Relaxed structures from a DFT study of these cases:
- Ti on Al's site with added H near the interface of amorphous Al2O3 on amorphous InGaZnO4
- Ti on Al's site near the interface of amorphous Al2O3 on amorphous InGaZnO4

They can include metastable forms and reference structures, such as a clean host or a free molecule. Learned potentials proposed many of the starting structures, and made any amorphous part.

A periodic cell (Al51Ga20HIn20O158TiZn20, charge +2), relaxed in r2SCAN:
271
Lattice="11 0 0 0 11 0 0 0 25.6374" pbc="T T T"
O 7.559 9.49 0.233
Ga 8.287 3.76 0.322
O 0.265 9.922 0.252
In 2.565 3.946 0.519
Zn 6.931 0.263 0.678
Zn 3.536 0.538 0.674
O 5.685 7.192 0.666
Ga 5.681 5.306 1.089
O 8.959 5.334 1.108
In 3.561 7.513 1.091
In 9.398 9.092 1.056
O 5.845 3.233 1.187
In 10.94 6.144 1.171
O 1.378 7.724 1.152
O 3.828 5.385 1.346
O 9.076 2.662 1.611
Zn 10.979 2.899 1.647
O 3.333 9.827 1.625
O 3.094 2.191 1.668
O 0.411 0.976 1.754
Zn 1.454 9.649 1.846
O 0.93 4.474 2.199
O 5.827 0.289 2.373
O 9.642 7.551 2.544
O 8.793 10.605 2.473
Ga 5.781 2.123 2.584
O 6.379 5.555 2.883
Zn 8.441 5.824 2.959
Ga 10.366 0.307 3.093
O 4.278 7.699 3.11
Ga 2.839 2.005 3.459
Zn 8.842 2.879 3.504
O 0.406 9.739 3.518
In 4.258 9.88 3.516
O 7.143 2.106 3.847
O 1.03 6.705 3.758
O 4.588 2.685 3.922
Zn 4.975 4.691 3.979
Ga 1.336 4.863 3.993
Ga 10.729 7.997 3.976
In 7.353 10.914 4.109
O 2.921 0.369 4.254
O 9.37 4.545 4.255
Zn 2.848 7.124 4.272
In 6.01 7.314 4.306
O 1.643 3.006 4.384
O 10.105 1.472 4.5
O 6.009 9.38 4.493
O 3.21 5.198 4.619
O 7.923 6.884 4.975
Zn 1.585 10.173 5.073
O 2.946 8.819 5.169
Ga 5.741 2.425 5.499
O 8.739 10.053 5.46
O 6.176 4.238 5.562
Zn 0.145 2.928 5.667
O 10.656 8.159 5.787
O 0.861 4.887 5.941
In 8.287 4.985 5.942
O 6.587 0.888 5.954
O 5.105 6.81 6.193
In 2.806 4.058 6.422
In 9.748 0.53 6.457
In 8.644 8.223 6.539
O 4.181 2.382 6.652
Zn 0.304 6.545 6.701
O 0.793 10.739 6.769
In 3.861 8.253 6.96
Zn 2.791 0.898 7.082
O 9.761 2.611 7.062
O 1.547 2.497 7.194
O 9.423 6.309 7.332
O 4.166 10.352 7.347
Zn 5.715 5.343 7.362
O 1.712 7.677 7.633
In 6.358 10.787 7.656
O 7.479 4.457 7.817
O 7.059 8.788 7.788
Ga 0.761 9.28 7.92
O 8.437 0.408 8.133
O 4.025 4.557 8.145
In 8.09 2.548 8.498
Ga 4.407 2.642 8.596
O 6.088 1.853 8.677
In 0.249 2.997 8.774
O 10.113 9.055 8.767
Zn 8.724 5.542 8.978
O 3.337 1.093 9.119
O 4.233 8.24 9.068
Ga 3.887 10.137 9.26
O 1.951 9.714 9.369
O 5.98 6.002 9.454
Zn 2.113 7.618 9.602
In 6.351 8.114 9.632
O 10.947 1.141 9.675
O 9.457 3.809 9.66
O 5.726 10.313 9.848
O 1.64 3.892 10.027
In 9.375 10.867 9.959
Zn 1.67 0.495 10.099
Ga 4.385 5.234 10.062
O 8.292 7.045 10.245
Ga 9.933 7.936 10.343
O 4.459 3.372 10.394
O 0.378 6.865 10.403
Zn 6.147 1.204 10.545
O 8.09 1.474 10.573
O 3.045 6.386 10.711
Ga 2.833 3.008 11.216
Zn 7.002 5.654 11.262
O 9.741 9.425 11.46
In 1.09 5.284 11.597
O 2.225 1.368 11.705
In 9.16 2.833 11.668
O 3.474 9.311 11.73
O 5.18 5.749 11.927
Ga 4.215 7.405 11.891
O 5.97 8.312 11.986
O 5.231 1.107 12.193
O 10.954 3.452 12.335
O 8.089 4.551 12.336
Zn 5.143 10.207 12.278
O 2.667 4.197 12.599
O 10.19 0.779 12.82
Ga 0.945 1.416 12.98
H 8.372 6.79 13.178
Ga 10.496 9.865 13.168
Ga 2.428 9.108 13.266
Zn 4.26 4.801 13.423
O 0.663 8.363 13.35
O 3.331 7.372 13.475
Ga 5.904 1.926 13.639
O 0.3 5.657 13.564
O 7.791 2.12 13.664
O 8.296 7.496 13.838
Ga 6.632 8.332 13.775
O 1.422 10.723 13.805
O 5.811 3.726 13.896
Al 7.663 3.976 13.975
Al 0.019 3.995 14.116
O 6.281 10.109 14.059
O 0.92 2.48 14.398
Al 0.592 7.05 14.546
O 9.556 9.997 14.744
O 9.358 3.767 14.819
In 9.263 1.113 14.879
O 7.308 5.418 15.009
O 3.162 9.287 15.049
O 5.287 1.415 15.345
O 4.072 5.682 15.313
Al 3.624 7.517 15.3
O 5.706 7.574 15.272
O 1.937 6.779 15.614
Al 1.96 10.467 15.575
Al 6.158 10.896 15.649
O 10.254 7.315 15.694
O 3.039 3.413 15.827
Al 5.732 5.677 15.857
Ti 8.55 6.575 15.869
O 0.621 4.292 16.005
Al 1.397 2.528 16.112
Al 2.406 5.071 16.053
O 7.766 0.345 16.235
Al 9.887 9.055 16.243
O 2.249 1.002 16.288
Al 4.561 2.74 16.395
O 8.169 8.339 16.405
O 0.576 9.667 16.355
O 10.513 1.895 16.513
Al 9.788 3.588 16.664
O 5.69 4.103 16.789
O 5.508 9.746 16.796
Al 6.467 8.231 16.953
O 8.915 5.181 17.099
O 8.049 2.829 17.224
O 6.709 6.395 17.301
O 3.919 7.669 17.28
Al 7.256 4.341 17.596
O 2.766 10.203 17.734
Al 7.846 1.175 17.794
O 2.468 5.245 17.821
O 4.281 1.938 17.924
Al 4.191 9.31 17.878
O 1.52 2.607 18.045
Al 1.053 9.62 18.067
Al 2.633 1.067 18.152
Al 2.714 6.885 18.359
O 10.142 9.126 18.395
O 10.286 3.549 18.484
Al 10.853 1.811 18.633
O 1.358 7.975 18.56
O 6.449 0.532 18.655
O 9.29 0.832 18.745
Al 1.145 4.324 18.665
O 6.701 8.479 18.716
O 0.85 0.228 18.81
O 0.102 5.763 18.882
Al 9.45 5.065 19.25
Al 7.209 6.786 19.167
Al 10.692 7.455 19.25
O 7.484 4.779 19.296
O 8.944 6.865 19.314
Al 5.097 1.528 19.485
Al 9.464 10.305 19.614
O 4.54 9.346 19.652
Al 6.359 9.971 19.812
O 3.316 0.917 19.902
O 3.446 6.739 19.955
O 5.933 6.383 20.339
O 0.424 1.94 20.429
O 5.991 2.819 20.448
O 1.866 4.255 20.35
O 7.988 10.155 20.489
Al 0.961 0.219 20.703
Al 6.125 4.629 20.816
Al 4.834 7.766 20.765
O 2.055 9.774 20.835
O 5.551 0.365 20.887
O 9.76 4.726 20.958
O 0.098 7.501 20.98
O 10.443 10.352 21.038
Al 3.741 10.491 20.959
Al 2.933 5.484 21.084
Al 1.275 3.007 21.487
O 6.198 8.778 21.458
O 4.361 4.577 21.649
Al 6.589 1.671 21.833
Al 0.04 5.81 21.828
Al 1.65 8.195 21.775
O 3.597 8.255 22.016
Al 7.585 9.623 22.137
O 1.803 6.302 22.164
O 8.256 2.356 22.261
O 7.177 4.871 22.307
Al 8.863 4.21 22.413
O 0.977 0.49 22.512
O 2.67 2.469 22.51
O 0.42 3.993 22.646
O 3.849 10.943 22.766
Al 4.122 3.376 22.937
Al 10.594 10.251 22.854
O 6.972 0.107 23.002
O 9.055 9.09 22.986
O 5.595 2.41 23.133
O 9.766 5.961 23.094
Al 2.445 0.861 23.308
O 0.758 8.878 23.275
O 5.011 6.449 23.597
Al 4.128 7.918 23.647
Al 6.566 5.772 23.723
Al 5.335 10.838 23.749
Al 9.261 7.479 23.776
Al 8.703 1.737 23.882
O 9.994 0.54 24.184
O 9.308 3.557 24.219
O 7.564 7.181 24.206
Al 0.098 3.942 24.345
O 5.345 9.133 24.258
O 4.046 3.481 24.704
O 2.814 8.057 24.782
O 2.13 0.534 24.967
Al 5.705 2.655 25.031
Al 1.031 8.408 25.019
O 6.681 4.616 25.107
O 5.189 0.818 25.24
O 7.494 1.962 25.185
O 0.992 5.156 25.23
O 10.259 7.674 25.236
Al 6.541 8.234 25.215
O 0.581 2.583 25.358
Al 0.429 0.75 25.512

A periodic cell (Al51Ga20HIn20O158TiZn20, charge +2), relaxed in r2SCAN:
271
Lattice="11 0 0 0 11 0 0 0 25.6374" pbc="T T T"
O 7.561 9.489 0.233
Ga 8.286 3.76 0.325
O 0.268 9.925 0.253
In 2.565 3.953 0.517
O 5.679 7.189 0.649
Zn 6.949 0.265 0.698
Zn 3.543 0.546 0.692
Ga 5.682 5.307 1.077
O 8.955 5.338 1.101
In 3.561 7.516 1.093
In 9.399 9.096 1.057
O 5.852 3.243 1.177
In 10.938 6.15 1.181
O 1.381 7.728 1.153
O 3.83 5.386 1.346
O 9.081 2.668 1.613
O 3.323 9.838 1.633
O 3.094 2.204 1.67
Zn 10.984 2.906 1.656
O 0.411 0.981 1.756
Zn 1.447 9.65 1.855
O 0.923 4.487 2.201
O 5.817 0.302 2.372
O 8.773 10.625 2.45
O 9.634 7.558 2.545
Ga 5.766 2.136 2.574
O 6.379 5.573 2.866
Zn 8.434 5.831 2.953
Ga 10.348 0.317 3.082
O 4.27 7.714 3.103
Ga 2.833 2.031 3.463
Zn 8.839 2.898 3.505
O 0.381 9.747 3.515
In 4.24 9.896 3.524
O 7.133 2.131 3.83
O 1.022 6.723 3.753
O 4.582 2.711 3.906
Zn 4.957 4.72 3.956
Ga 1.316 4.882 3.999
Ga 10.713 8.001 3.988
In 7.344 10.935 4.104
O 2.91 0.397 4.264
O 9.366 4.566 4.257
Zn 2.845 7.136 4.279
In 6.013 7.338 4.276
O 1.621 3.023 4.372
O 10.088 1.481 4.486
O 5.996 9.404 4.493
O 3.19 5.209 4.604
O 7.916 6.905 4.97
Zn 1.563 10.199 5.062
O 2.924 8.846 5.15
O 8.734 10.053 5.435
Ga 5.76 2.462 5.475
O 6.169 4.283 5.527
Zn 0.145 2.935 5.663
O 10.636 8.151 5.798
O 6.626 0.932 5.949
In 8.28 5.011 5.945
O 0.848 4.905 5.954
O 5.064 6.848 6.13
In 9.74 0.53 6.437
In 2.807 4.088 6.421
In 8.623 8.238 6.539
O 4.194 2.396 6.606
Zn 0.262 6.546 6.741
O 0.771 10.747 6.757
In 3.86 8.295 6.935
Zn 2.81 0.938 7.033
O 9.781 2.601 7.055
O 1.553 2.507 7.174
Zn 5.683 5.392 7.315
O 4.167 10.403 7.309
O 9.363 6.335 7.379
O 1.714 7.688 7.629
In 6.36 10.834 7.649
O 7.455 4.413 7.781
O 7.05 8.84 7.79
Ga 0.775 9.293 7.913
O 8.456 0.406 8.132
O 4.033 4.549 8.115
In 8.114 2.547 8.479
Ga 4.438 2.691 8.543
O 6.105 1.863 8.642
In 0.262 3.019 8.757
O 10.131 9.061 8.771
Zn 8.527 5.561 9.011
O 4.196 8.313 9.045
O 3.345 1.166 9.104
O 5.997 6.116 9.229
Ga 3.871 10.212 9.213
O 1.951 9.778 9.342
O 9.466 3.844 9.626
Zn 2.213 7.615 9.578
In 6.323 8.152 9.616
O 10.927 1.196 9.738
O 5.686 10.378 9.854
O 1.69 3.855 10.016
In 9.382 10.865 9.96
Zn 1.669 0.548 10.083
Ga 4.63 5.265 10.12
O 8.326 7.08 10.307
Ga 10.007 7.92 10.31
O 4.581 3.397 10.37
O 0.482 6.888 10.411
Zn 6.143 1.303 10.536
O 8.097 1.476 10.572
O 3.175 6.363 10.693
Ga 2.946 2.993 11.167
O 9.782 9.402 11.461
In 9.22 2.863 11.586
In 1.207 5.264 11.558
O 2.281 1.377 11.7
O 3.421 9.33 11.725
Zn 7.365 6.116 11.843
O 5.388 5.852 11.904
Ga 4.236 7.445 11.864
O 5.91 8.435 11.926
O 5.232 1.185 12.195
Zn 5.083 10.296 12.152
O 0.021 3.402 12.329
O 8.154 4.473 12.367
O 2.8 4.196 12.546
O 10.216 0.818 12.792
Ga 0.952 1.522 12.921
H 8.658 8.064 12.957
Ga 10.635 9.937 13.094
O 0.706 8.347 13.327
Ga 2.452 9.112 13.28
Zn 4.37 4.849 13.365
O 8.056 7.448 13.405
O 0.413 5.608 13.511
O 3.405 7.375 13.476
Ga 5.918 1.934 13.675
O 7.797 2.097 13.756
Ga 6.502 8.41 13.764
O 1.392 10.732 13.8
O 5.858 3.745 13.931
Al 7.716 3.948 13.989
Al 0.04 3.99 14.113
O 6.213 10.174 14.062
O 0.973 2.502 14.399
Al 0.638 7.007 14.479
O 9.501 9.928 14.551
O 9.384 3.839 14.848
In 9.265 1.048 14.854
O 7.331 5.467 14.978
O 3.112 9.261 15.074
O 4.093 5.665 15.317
Al 3.63 7.496 15.311
O 5.703 7.584 15.271
O 5.304 1.433 15.386
O 10.206 7.252 15.511
O 1.941 6.752 15.598
Al 1.907 10.438 15.604
Al 6.149 10.903 15.675
O 3.047 3.394 15.856
Al 5.747 5.665 15.868
Ti 8.565 6.447 15.939
O 0.626 4.276 16.036
Al 9.844 8.989 15.997
Al 1.406 2.51 16.118
Al 2.419 5.051 16.057
O 7.796 0.256 16.244
O 2.23 0.974 16.297
Al 4.561 2.73 16.428
O 8.198 8.288 16.355
O 0.461 9.657 16.357
O 10.504 1.857 16.46
Al 9.807 3.536 16.668
O 5.706 4.094 16.81
O 5.498 9.731 16.803
Al 6.503 8.238 16.946
O 8.052 2.767 17.215
O 8.908 5.119 17.159
O 6.743 6.395 17.29
O 3.923 7.638 17.278
Al 7.249 4.246 17.655
O 2.708 10.143 17.705
Al 7.871 1.111 17.797
O 2.48 5.223 17.827
O 4.265 1.908 17.942
Al 4.162 9.287 17.866
O 1.508 2.58 18.055
Al 0.97 9.576 18.091
Al 2.608 1.019 18.164
Al 2.723 6.862 18.367
O 10.276 3.504 18.493
O 1.357 7.926 18.541
O 10.188 9.088 18.58
O 6.453 0.508 18.652
Al 10.862 1.786 18.688
Al 1.156 4.303 18.667
O 6.744 8.474 18.707
O 0.858 0.212 18.828
O 9.306 0.803 18.767
O 0.098 5.726 18.896
Al 7.217 6.777 19.168
O 7.481 4.729 19.325
Al 9.458 5.023 19.285
O 8.946 6.812 19.332
Al 10.696 7.427 19.29
Al 5.087 1.488 19.495
O 4.543 9.314 19.637
Al 9.468 10.29 19.678
Al 6.362 9.948 19.814
O 3.31 0.86 19.906
O 3.448 6.723 19.966
O 5.932 6.36 20.318
O 1.876 4.24 20.356
O 0.438 1.925 20.458
O 5.981 2.788 20.451
O 7.977 10.162 20.519
Al 0.97 0.2 20.733
Al 6.123 4.605 20.816
Al 4.839 7.742 20.765
O 2.038 9.74 20.842
O 5.548 0.331 20.89
O 9.774 4.686 20.987
O 0.104 7.457 21.015
Al 3.736 10.435 20.977
Al 2.94 5.468 21.094
O 10.433 10.383 21.1
O 6.209 8.747 21.45
Al 1.294 2.997 21.503
O 4.371 4.561 21.646
Al 6.588 1.643 21.836
Al 1.647 8.176 21.794
Al 0.06 5.778 21.864
O 3.61 8.276 22.011
O 1.831 6.291 22.187
Al 7.58 9.606 22.155
O 8.25 2.342 22.268
O 7.173 4.864 22.304
Al 8.848 4.192 22.426
O 1 0.476 22.54
O 2.691 2.454 22.51
O 0.465 3.998 22.665
O 3.856 10.928 22.778
Al 4.134 3.367 22.94
Al 10.599 10.251 22.891
O 6.968 0.095 23.012
O 9.054 9.081 23.005
O 5.6 2.395 23.136
O 9.771 5.942 23.115
Al 2.465 0.857 23.326
O 0.758 8.866 23.288
O 5.01 6.448 23.565
Al 4.133 7.92 23.645
Al 6.564 5.772 23.715
Al 9.267 7.468 23.785
Al 5.337 10.835 23.766
Al 8.705 1.731 23.889
O 9.999 0.541 24.199
O 9.313 3.546 24.214
O 7.564 7.176 24.202
O 5.353 9.127 24.256
Al 0.099 3.948 24.355
O 4.053 3.483 24.704
O 2.82 8.057 24.781
O 2.142 0.541 24.985
Al 5.71 2.652 25.031
Al 1.036 8.404 25.029
O 6.684 4.615 25.094
O 7.498 1.96 25.191
O 0.991 5.166 25.236
O 10.26 7.672 25.245
Al 6.548 8.233 25.215
O 5.193 0.819 25.251
O 0.587 2.59 25.364
Al 0.439 0.756 25.522

A periodic cell (Al51Ga20HIn20O158TiZn20, charge +2), relaxed in HSE06:
271
Lattice="11 0 0 0 11 0 0 0 25.6374" pbc="T T T"
O 7.559 9.475 0.222
O 0.24 9.912 0.228
Ga 8.289 3.759 0.304
In 2.573 3.954 0.507
O 5.667 7.203 0.628
Zn 6.904 0.241 0.653
Zn 3.519 0.554 0.657
In 9.389 9.079 1.04
Ga 5.671 5.32 1.061
O 8.969 5.331 1.077
In 10.944 6.133 1.141
In 3.554 7.523 1.066
O 1.373 7.719 1.121
O 5.832 3.234 1.169
O 3.821 5.401 1.305
O 9.073 2.682 1.606
Zn 10.984 2.891 1.618
O 3.32 9.841 1.612
O 0.386 0.958 1.727
O 3.062 2.204 1.657
Zn 1.441 9.657 1.814
O 0.919 4.478 2.19
O 5.824 0.301 2.348
O 9.655 7.543 2.509
O 8.793 10.576 2.474
Ga 5.791 2.127 2.564
O 6.362 5.58 2.85
Zn 8.432 5.816 2.921
Ga 10.358 0.295 3.078
O 4.266 7.716 3.077
Ga 2.844 2.014 3.453
Zn 8.849 2.868 3.505
O 0.408 9.735 3.497
In 4.241 9.892 3.49
O 1.051 6.704 3.739
O 7.142 2.099 3.831
O 4.596 2.683 3.897
Ga 10.745 7.985 3.934
Zn 4.979 4.69 3.961
Ga 1.348 4.866 3.981
In 7.348 10.92 4.094
O 2.915 0.374 4.237
O 9.326 4.555 4.245
Zn 2.862 7.122 4.263
In 5.992 7.339 4.264
O 1.642 3.013 4.367
O 5.998 9.397 4.433
O 10.112 1.46 4.486
O 3.214 5.192 4.61
O 7.885 6.902 4.945
Zn 1.576 10.17 5.063
O 2.946 8.826 5.151
Ga 5.754 2.439 5.477
O 6.174 4.254 5.532
O 8.716 10.076 5.46
Zn 0.174 2.931 5.676
O 10.619 8.139 5.733
O 6.605 0.909 5.946
O 0.878 4.904 5.936
In 8.259 5.021 5.914
O 5.086 6.849 6.142
In 9.756 0.523 6.446
In 2.82 4.083 6.426
In 8.623 8.227 6.473
O 4.207 2.405 6.631
Zn 0.281 6.564 6.693
O 0.774 10.724 6.761
In 3.863 8.29 6.93
Zn 2.841 0.939 7.062
O 9.81 2.577 7.071
O 1.578 2.519 7.195
Zn 5.702 5.384 7.336
O 9.379 6.341 7.314
O 4.2 10.385 7.306
O 1.7 7.708 7.635
In 6.403 10.818 7.644
O 7.488 4.431 7.768
O 7.089 8.825 7.762
Ga 0.787 9.314 7.965
O 8.475 0.42 8.145
O 4.046 4.554 8.12
In 8.126 2.555 8.476
Ga 4.455 2.675 8.575
O 6.129 1.867 8.675
In 0.272 2.992 8.773
O 10.162 9.082 8.838
Zn 8.649 5.566 8.957
O 4.234 8.289 9.016
O 3.38 1.128 9.105
Ga 3.919 10.182 9.2
O 6.009 6.08 9.325
O 2.003 9.758 9.368
O 9.47 3.829 9.624
Zn 2.176 7.614 9.588
In 6.342 8.136 9.568
O 10.988 1.164 9.716
O 5.744 10.322 9.823
O 1.635 3.9 10.035
In 9.427 10.882 9.97
Zn 1.724 0.526 10.118
Ga 4.536 5.264 10.094
O 8.331 7.073 10.281
O 4.501 3.403 10.372
Ga 9.988 7.956 10.399
Zn 6.204 1.214 10.543
O 0.445 6.896 10.456
O 8.15 1.479 10.585
O 3.151 6.401 10.694
Ga 2.874 3.042 11.186
Zn 7.212 5.939 11.543
O 9.824 9.461 11.498
In 9.191 2.898 11.616
In 1.135 5.289 11.605
O 2.258 1.414 11.721
O 3.482 9.306 11.775
O 5.306 5.793 11.902
Ga 4.249 7.422 11.894
O 5.978 8.335 12
O 5.294 1.128 12.197
O 10.978 3.437 12.347
Zn 5.131 10.24 12.277
O 8.103 4.496 12.361
O 2.739 4.243 12.555
O 10.226 0.798 12.907
Ga 0.967 1.479 12.986
Ga 10.624 9.916 13.188
Ga 2.465 9.077 13.304
Zn 4.325 4.829 13.401
O 0.711 8.349 13.384
O 3.408 7.359 13.502
O 0.367 5.641 13.568
Ga 5.925 1.929 13.673
O 7.796 2.109 13.752
Ga 6.523 8.345 13.819
O 1.434 10.725 13.809
O 5.83 3.728 13.922
O 8.201 7.563 13.907
Al 7.69 3.968 14
H 8.774 8.349 13.975
Al 0.028 4.001 14.127
O 6.219 10.124 14.094
O 1 2.537 14.399
Al 0.61 7.028 14.561
O 9.543 9.887 14.703
O 9.377 3.815 14.832
In 9.248 1.058 14.886
O 7.298 5.441 15.006
O 3.15 9.266 15.081
O 4.078 5.661 15.337
Al 3.633 7.494 15.336
O 5.678 7.568 15.32
O 5.291 1.42 15.375
O 1.946 6.763 15.633
Al 1.957 10.456 15.598
O 10.232 7.294 15.659
Al 6.143 10.898 15.684
O 3.047 3.404 15.871
Al 5.731 5.657 15.884
Ti 8.529 6.561 15.874
O 0.625 4.288 16.044
Al 1.401 2.527 16.124
Al 2.416 5.057 16.075
O 7.773 0.303 16.249
O 2.239 0.994 16.299
Al 9.889 9.019 16.266
Al 4.566 2.734 16.423
O 0.554 9.669 16.363
O 10.504 1.884 16.468
O 8.187 8.306 16.477
Al 9.794 3.58 16.656
O 5.703 4.088 16.812
O 5.508 9.735 16.824
Al 6.469 8.22 16.983
O 8.904 5.169 17.101
O 8.055 2.809 17.225
O 6.708 6.384 17.312
O 3.909 7.658 17.301
Al 7.27 4.319 17.608
O 2.753 10.187 17.727
Al 7.851 1.16 17.797
O 2.466 5.237 17.84
O 4.273 1.922 17.941
Al 4.179 9.297 17.886
O 1.508 2.59 18.054
Al 1.043 9.608 18.077
Al 2.625 1.054 18.159
Al 2.705 6.875 18.372
O 10.144 9.111 18.402
O 10.283 3.534 18.48
Al 10.855 1.804 18.649
O 1.348 7.961 18.563
O 6.452 0.528 18.659
O 9.299 0.819 18.738
Al 1.133 4.315 18.656
O 6.683 8.454 18.741
O 0.847 0.217 18.814
O 0.091 5.75 18.879
Al 9.445 5.054 19.249
Al 7.205 6.762 19.175
O 7.482 4.765 19.303
O 8.939 6.848 19.321
Al 10.684 7.438 19.256
Al 5.091 1.508 19.492
Al 9.465 10.295 19.611
O 4.532 9.34 19.654
Al 6.351 9.959 19.818
O 3.311 0.892 19.904
O 3.447 6.731 19.962
O 1.857 4.252 20.346
O 5.93 6.366 20.347
O 0.425 1.928 20.433
O 5.978 2.809 20.449
O 7.987 10.145 20.479
Al 0.958 0.206 20.704
Al 6.114 4.615 20.822
Al 4.838 7.756 20.763
O 2.041 9.758 20.827
O 5.551 0.355 20.888
O 9.758 4.71 20.955
O 0.093 7.483 20.979
O 10.437 10.345 21.035
Al 3.727 10.463 20.96
Al 2.928 5.475 21.082
O 6.196 8.779 21.45
Al 1.273 3.004 21.48
O 4.35 4.562 21.65
Al 6.586 1.667 21.825
Al 0.039 5.794 21.821
Al 1.641 8.183 21.768
O 3.595 8.268 22.002
Al 7.583 9.623 22.126
O 1.802 6.298 22.156
O 8.245 2.356 22.25
O 7.168 4.862 22.307
Al 8.855 4.211 22.408
O 0.969 0.474 22.506
O 2.659 2.458 22.506
O 0.425 3.993 22.636
Al 10.586 10.241 22.846
O 3.839 10.941 22.756
Al 4.115 3.356 22.929
O 6.976 0.109 22.99
O 9.049 9.083 22.972
O 5.583 2.389 23.126
O 9.759 5.953 23.079
Al 2.433 0.851 23.298
O 0.747 8.866 23.262
O 5.017 6.472 23.566
Al 4.129 7.936 23.632
Al 6.559 5.776 23.711
Al 5.332 10.854 23.723
Al 9.261 7.473 23.759
Al 8.691 1.734 23.866
O 9.978 0.534 24.161
O 9.302 3.552 24.199
O 7.563 7.18 24.185
O 5.348 9.148 24.234
Al 0.093 3.924 24.33
O 4.044 3.475 24.691
O 2.813 8.067 24.765
O 2.113 0.524 24.953
Al 5.701 2.652 25.022
Al 1.023 8.404 25.003
O 6.675 4.627 25.1
O 5.181 0.817 25.223
O 7.489 1.968 25.171
O 0.993 5.123 25.223
O 10.256 7.665 25.216
Al 6.536 8.235 25.184
O 0.556 2.562 25.333
Al 0.409 0.74 25.489
